Calculated properties

ZrCa₅BaO₈ (Immm) was studied in rigid-ion Morse (force field), where its min. optical phonon freq. at Γ (imag. as negative) equals 72.00 cm⁻¹.
Within DFT-PBEsol, Co₂Fe₂Si (R-3m) is found to have a min. optical phonon freq. at Γ (imag. as negative) of 226.4 cm⁻¹.
Within SevenNet-0 (machine-learned potential), Co₂Ru₄NbAl (Pmm2) (remark: doubtful: it relaxed to a cell whose proportions differ from the given one's by over 8%) is found to have a min. optical phonon freq. at Γ (imag. as negative) of 82.91 cm⁻¹.
Ta₂SrBaO₆ (P4/mmm) was studied in MACE-MPA-0 (machine-learned potential), where its min. optical phonon freq. at Γ (imag. as negative) equals 60.59 cm⁻¹.
Within MACE-MPA-0 (machine-learned potential), Mn₄WTi (P-3m1) is found to have a min. optical phonon freq. at Γ (imag. as negative) of 64.28 cm⁻¹.
Within EAM (force field), Mo₇Ta (P4/mmm) is found to have a min. optical phonon freq. at Γ (imag. as negative) of 131.3 cm⁻¹.
In3AlAs2Sb2 (Pmm2) was studied in N12, where its min. optical phonon freq. at Γ (imag. as negative) equals 36.27 cm⁻¹.
TaRuCoNi (Pmmm) was studied in MACE-MPA-0 (machine-learned potential), where its min. optical phonon freq. at Γ (imag. as negative) equals 107.8 cm⁻¹.
NbRu4Al3 (Cmmm) was studied in DFT-HSE06, where its min. optical phonon freq. at Γ (imag. as negative) equals 149.8 cm⁻¹.
Within MACE-MPA-0 (machine-learned potential), ZrAuPO₅ (C2/c) is found to have a min. optical phonon freq. at Γ (imag. as negative) of -162.9 cm⁻¹.
Within DFT-HSE06, Ga₃Rh₂Fe (P4/mmm) is found to have a min. optical phonon freq. at Γ (imag. as negative) of 95.67 cm⁻¹.
Cd₂Cu₃AsO₆ (C2/m) was studied in DFT-PBEsol, where its min. optical phonon freq. at Γ (imag. as negative) equals 10.57 cm⁻¹.